Simulation summary

formula & symmetry & system & method & lowest zone-centre optic mode frequency (negative when imaginary) [1/cm] \\
\hline
rhombohedral strontium aluminum phosphide SrAl2P2 & #166 & at the lattice parameters of SrIn2P2 & DFT (PBEsol) & 99.58 \\
orthorhombic Ti-Ru-Al compound TiRu3Al2 & #65 & - & PET-OMat-S (machine-learned potential) & 121.3 \\